Computed values

Task: estimate the r²SCAN-D4//ωB97X-D3(BJ) result for the gas-phase ligand-exchange reaction MoBr4 + SiH2Cl2 → MoBr3Cl + SiH2BrCl (remark: not checked against measurements).
Answer: 298 K reaction enthalpy 11.9 kJ mol⁻¹

Q: What does r²SCAN-D4//PBE0-D3(BJ) give for the gas-phase reaction In(OiPr)3 + HF → InF(OiPr)2 + iPrOH (remark: not checked against measurements)?
A: The ΔH_298K for the reaction is -27.4 kJ mol⁻¹.

Q: What does r²SCAN-D4//PBE0-D3(BJ) give for the gas-phase reaction TiCl3(NHiPr) → TiHCl3 + HN=CMe2 (remark: not checked against measurements)?
A: The ΔH_298K for the reaction is 221.7 kJ mol⁻¹.

Q: What does r²SCAN-D4//PBE0-D3(BJ) give for the gas-phase reaction Ru(cymene)(chd) → Ru(cyclo[C(CH3)CHCHC(CHCH3)CHCH])(chd) + CH3 (chd: 1,3-cyclohexadiene, cymene: p-cymene) (remark: not checked against measurements)?
A: The ΔH_298K of reaction is 285.6 kJ mol⁻¹.